With r2SCAN on HSE06 geometries, we obtain for the boron-vacancy pair (BGa–VGa) in wurtzite GaN (space group No. 186) (charge -1, spin 1, about C1 symmetry, nucleus: Ga with 4 N at 1.92 to 1.96 Å, 5.26 Å from the atom with the most spin) (remark: the isotropic part lacks core polarization; in a test radical the isotropic part was over 25% off the all-electron value) an isotropic ⁶⁹Ga hyperfine coupling a of -49.2 MHz and an axial ⁶⁹Ga hyperfine coupling b (A∥ = a + 2b) of 0.53 MHz.